cubic Cu2ZnZr3 [Fd-3m, no. 227]
functional: RPBE
RPBE adsorption energy of H: -0.842 eV

hexagonal Mn2Nb [P63/mmc, no. 194], (10-10) surface
functional: RPBE
RPBE adsorption energy of H: -0.86 eV
RPBE adsorption energy of Cl: -2.21 eV
RPBE adsorption energy difference E_ads(H) − E_ads(Cl): 1.35 eV

orthorhombic B4Co5Mg2 [Pbam, no. 55], (0 1 0) surface, slab: large
functional: RPBE
RPBE adsorption energy of H: -0.49 eV
RPBE adsorption energy of S: -1.785 eV
RPBE adsorption energy difference E_ads(H) − E_ads(S): 1.30 eV

Hf2N [P42/mnm], (111) surface
functional: RPBE
RPBE adsorption energy of H: -1.107 eV

tetragonal Be12Ti
functional: RPBE
remark: −0.67 eV and −0.56 eV on other faces
RPBE adsorption energy of H: -0.83 eV

Ni2Pt3 [I4/mmm], (105) surface, slab: large
functional: RPBE
RPBE adsorption energy of H: -0.37 eV
RPBE adsorption energy of S: -1.447 eV
RPBE adsorption energy difference E_ads(H) − E_ads(S): 1.07 eV

YCu9Sn2 [P4/mbm], (001) surface
functional: RPBE
RPBE adsorption energy of H: -0.04 eV

tetragonal Pt8Sb [I4/mmm, no. 139], (3 0 1) surface
functional: RPBE
RPBE adsorption energy of H: -0.36 eV
DFT-RPBE OH adsorption energy: 0.92 eV
E_ads(H) − E_ads(OH) (RPBE): -1.28 eV

Ta4Nb2C5 [C2/m], (10-1) surface
functional: RPBE
RPBE adsorption energy of H: -0.29 eV
DFT-RPBE OH adsorption energy: -0.875 eV
E_ads(H) − E_ads(OH) (RPBE): 0.59 eV

hexagonal Ge7Ni12Tb2 [P-6, no. 174], (10-10) surface
functional: RPBE
RPBE adsorption energy of H: -0.67 eV
DFT-RPBE CH3 adsorption energy: 0.52 eV
E_ads(H) − E_ads(CH3) (RPBE): -1.20 eV

hexagonal MoRu3 [P63/mmc, no. 194], (0001) surface
functional: RPBE
RPBE adsorption energy of H: -0.558 eV
DFT-RPBE CO adsorption energy: -1.69 eV
E_ads(H) − E_ads(CO) (RPBE): 1.13 eV

L12 AuCu3 [Pm-3m, no. 221], (1 1 1) surface
functional: RPBE
RPBE adsorption energy of H: -0.09 eV
DFT-RPBE OH adsorption energy: 0.39 eV
E_ads(H) − E_ads(OH) (RPBE): -0.48 eV

hexagonal HfNi2Sb [P63/mmc, no. 194], (10-12) surface, slab: large
functional: RPBE
RPBE adsorption energy of H: -0.38 eV
RPBE adsorption energy of S: -1.86 eV
RPBE adsorption energy difference E_ads(H) − E_ads(S): 1.48 eV

AuCu3-type In3Sc [Pm-3m, no. 221], (1 1 1) surface
functional: RPBE
RPBE adsorption energy of H: 0.23 eV

tetragonal AlCa2P3Pt7 [I-4m2, no. 119], (1 1 6) surface
functional: RPBE
RPBE adsorption energy of H: -0.49 eV
RPBE adsorption energy of O: -0.09 eV
RPBE adsorption energy difference E_ads(H) − E_ads(O): -0.40 eV

monoclinic Pt7Si4Y3 [C2/m, no. 12], (1 1 2) surface
functional: RPBE
RPBE adsorption energy of H: -0.23 eV
RPBE adsorption energy of S: -1.334 eV
RPBE adsorption energy difference E_ads(H) − E_ads(S): 1.11 eV

gamma′-AlNi3, (1 1 1) surface
functional: RPBE
RPBE adsorption energy of H: -0.68 eV
DFT-RPBE OH adsorption energy: -0.17 eV
E_ads(H) − E_ads(OH) (RPBE): -0.51 eV

orthorhombic As2Zr [Pnma, no. 62], (2 1 0) surface
functional: RPBE
RPBE adsorption energy of H: 0.21 eV

rhombohedral CHf4N3 [R-3m, no. 166], (01-18) surface
functional: RPBE
RPBE adsorption energy of H: -0.39 eV
RPBE adsorption energy of N: 0.01 eV
RPBE adsorption energy difference E_ads(H) − E_ads(N): -0.395 eV

monoclinic C3Nb2Ti [C2/m, no. 12]
functional: RPBE
RPBE adsorption energy of H: 0.15 eV

2H-S2W, (0001) surface
functional: RPBE
RPBE adsorption energy of H: 1.94 eV
RPBE adsorption energy of N: 4.12 eV
RPBE adsorption energy difference E_ads(H) − E_ads(N): -2.19 eV

orthorhombic CuHf4Pd [Cmmm, no. 65], (1 3 1) surface
functional: RPBE
RPBE adsorption energy of H: -1.02 eV

TaWMo [Fmm2]
functional: RPBE
RPBE adsorption energy of H: -0.80 eV
RPBE adsorption energy of N: -1.80 eV
RPBE adsorption energy difference E_ads(H) − E_ads(N): 0.993 eV

hexagonal BSb3Zr5 [P63/mcm, no. 193], (10-10) surface
functional: RPBE
RPBE adsorption energy of H: -0.721 eV

cubic BiPdS [P213, no. 198], (1 0 0) surface
functional: RPBE
RPBE adsorption energy of H: 0.17 eV

tetragonal Sb2SiZr5 [I4/mcm, no. 140], (1 0 0) surface
functional: RPBE
RPBE adsorption energy of H: -0.99 eV
DFT-RPBE OH adsorption energy: -2.15 eV
E_ads(H) − E_ads(OH) (RPBE): 1.16 eV

Sc2ZrC2 [R-3m], (0001) surface
functional: RPBE
RPBE adsorption energy of H: -0.93 eV

Ba4Bi3 [I-43d], (100) surface, slab: large
functional: RPBE
RPBE adsorption energy of H: 0.264 eV
DFT-RPBE CO adsorption energy: -0.35 eV
E_ads(H) − E_ads(CO) (RPBE): 0.61 eV

hexagonal Cu5Si [P-62m, no. 189]
functional: RPBE
RPBE adsorption energy of H: -0.256 eV

tetragonal Ag2Ti3 [I4/mmm, no. 139], (0 0 1) surface, slab: large
functional: RPBE
RPBE adsorption energy of H: 0.40 eV
DFT-RPBE OH adsorption energy: 0.405 eV
E_ads(H) − E_ads(OH) (RPBE): -0.01 eV

tetragonal Ca4In3Zn [P4/mmm, no. 123], (1 1 0) surface
functional: RPBE
RPBE adsorption energy of H: -0.32 eV

L12 Co3Pt, (1 1 1) surface, slab: large
functional: RPBE
RPBE adsorption energy of H: -0.40 eV
RPBE adsorption energy of S: -1.56 eV
RPBE adsorption energy difference E_ads(H) − E_ads(S): 1.16 eV